## GaAl3P4 (space group P-43m), Ce on Ga's site, an ordered alloy
DD-RSH-CAM results
nearest-neighbour distance dNN of Ce (neighbour: P), charge +1: 2.62 Å
cerium displacement from the lattice site in the +1 charge state: 0.06 Å
nearest-neighbour distance dNN of Ce (neighbour: P), charge 0: 2.73 Å
cerium displacement from the lattice site in the 0 charge state: 0.07 Å